First-principles data

DD-PBE0 run on oxygen vacancy, low-density amorphous InGaZnO4, 5.53 g/cc, 168-atom sample no. 8 (remark: a learned potential made the glass; not checked against measurements) finished: transition level below conduction band (+2/0, between each charge's most stable site) = 0.60 eV